Calculated properties

We ran r2SCAN molecular dynamics on a recoiling N atom in GaN (P63mc) (wurtzite structure, bonded to 4 Ga, 192-atom cell at 0 K, kicked along [0.45 -1 0.55 0.56], 32° from pointing at a bonded neighbour, on a line that passes 1.0 Å from the Ga atom 1.6 Å ahead, one trajectory after a recoil of 15.7 eV) and found that its kinetic energy of the struck atom (at 2.29 fs) is 14.45 eV, its kinetic energy of the struck atom (at 3.83 fs) is 12.03 eV, its kinetic energy of the struck atom (at 5.4 fs) is 8.74 eV, its kinetic energy of the struck atom (at 8.04 fs) is 6.12 eV, its kinetic energy of the struck atom (at 11.37 fs) is 6.36 eV and its kinetic energy of the struck atom (at 17.4 fs) is 1.86 eV. When a recoiling O atom in MgO (Fm-3m) (bonded to 6 Mg, 184-atom cell at 0 K, kicked about 3° off [211], 33° from pointing at a bonded neighbour, on a line that passes 1.1 Å from the Mg atom 1.8 Å ahead, one trajectory after a recoil of 42.8 eV) is calculated with r2SCAN molecular dynamics, the kinetic energy of the struck atom (at 28.1 fs) is 4.05 eV, the kinetic energy of the struck atom (at 41.12 fs) is 2.55 eV, the kinetic energy of the struck atom (at 62.35 fs) is 0.19 eV, the kinetic energy of the struck atom (at 93.64 fs) is 0.33 eV, the kinetic energy of the struck atom (at 139.12 fs) is 0.39 eV and the kinetic energy of the struck atom (at 209.64 fs) is 0.16 eV.